Formula & System & Theory & Remark & Result \\
\hline
(101) face of α-cristobalite (SiO$_2$) bearing 4.9 single silanol groups per square nanometer & bis(ethylcyclopentadienyl)ruthenium adsorbed on a full inhibitor layer of (dimethylamino)trimethylsilane (bound by SiMe3(NMe2) + H* → SiC3H9* + C2H7N; 2.5 per nm²), cell footprint 1.63 nm² & transition-state theory on r²SCAN+rVV10 & not checked against measurements; with estimated vibrations & decadic logarithm of the molecular desorption rate constant in s⁻¹ at 150 °C 12.0 \\
clean (110) facet of W & (cyclopentadienyl)tris(dimethylamido)hafnium adsorbed on a full inhibitor layer of methanesulfonic acid (bound by MeSO3H → CH3SO3* + ½ H2; 6.1 per nm²), less one molecule per cell,, cell footprint 1.48 nm² & transition-state theory on rev-vdW-DF2//r²SCAN+rVV10 & not checked against measurements; with estimated vibrations & decadic logarithm of the molecular desorption rate constant in s⁻¹ at 150 °C 12.0 \\
a-Si$_3$N$_4$ with 4.3 NH$_2$/nm² and 4.3 NH/nm² & methylsilane adsorbed, cell footprint 1.16 nm² & transition-state theory on rev-vdW-DF2//r²SCAN+rVV10 & not checked against measurements; one patch of a glass that a learned potential made; the slab has a lower form & decadic logarithm of the molecular desorption rate constant in s⁻¹ at 150 °C 12.8 \\
bare TiN(100) & Mo(C6H6)2 adsorbed on a full inhibitor layer of acetic acid (bound by AcOH → C2H3O2* + ½ H2; 5.6 per nm²), 1.78 nm² cell & transition-state theory on rev-vdW-DF2//r²SCAN+rVV10 & not checked against measurements; a structure isn't fully relaxed; with estimated vibrations & decadic logarithm of the molecular desorption rate constant in s⁻¹ at 150 °C 12.6 \\
clean (0001) facet of Ru & tetrakis(ethylmethylamido)hafnium adsorbed on a full inhibitor layer of butanal (bound by butanal → C4H7O* + ½ H2; 3.8 per nm²), cell footprint 1.57 nm² & transition-state theory on optB88-vdW//r²SCAN+rVV10 & not checked against measurements; with estimated vibrations & decadic logarithm of the molecular desorption rate constant in s⁻¹ at 150 °C 9.3; decadic logarithm of the molecular desorption rate constant in s⁻¹ at 250 °C 11.5; decadic logarithm of the molecular desorption rate constant in s⁻¹ at 350 °C 12.9 \\
clean (111) facet of Cu & (cyclopentadienyl)tris(dimethylamido)hafnium adsorbed on a full inhibitor layer of ethanol (bound by EtOH → C2H5O* + ½ H2; 4.7 per nm²), cell footprint 1.48 nm² & transition-state theory on optB88-vdW//r²SCAN+rVV10 & not checked against measurements; with estimated vibrations & decadic logarithm of the molecular desorption rate constant in s⁻¹ at 150 °C 11.1; decadic logarithm of the molecular desorption rate constant in s⁻¹ at 250 °C 12.6 \\
non-crystalline Al$_2$O$_3$ with 7.2 surface OH groups per square nanometer & MoO2Cl2 adsorbed on a full inhibitor layer of butyl(dimethylamino)dimethylsilane (bound by SiMe2(nBu)(NMe2) + H* → SiC6H15* + C2H7N; 2.7 per nm²), cell footprint 1.11 nm² & transition-state theory on HSE06-D3(BJ)//r²SCAN+rVV10 & not checked against measurements; one patch of a glass that a learned potential made; the slab has a lower form; with estimated vibrations & decadic logarithm of the molecular desorption rate constant in s⁻¹ at 250 °C 12.5 \\